Calculated properties

baddeleyite (zirconia), defect pair of Ge incorporated on the Zr sublattice and C incorporated on the O sublattice, charge -1, spin 1/2, on the O site with 4 Zr at a mean 2.21 Å, about C1 symmetry, nucleus: Zr with 6 O at 2.02 to 2.34 Å and 1 C at 2.32 Å, 2.32 Å from the atom with the most spin
functional: PBEsol on HSE06 geometries
remark: this charge is never the stable one; the isotropic part lacks core polarization
⁹¹Zr dipolar hyperfine term T (A∥ = a_iso + 2T): -4.02 MHz